PBE0@PBE gives the (100) surface of Zn3S2Se (space group Imm2) (5.8 Å film) a calculated minimum direct band gap of 4.188 eV.
PBEsol gives the (110) facet of Sc2InN3 (space group I4/mmm) (6.8 Å thin film) a calculated minimum direct band gap of 1.305 eV.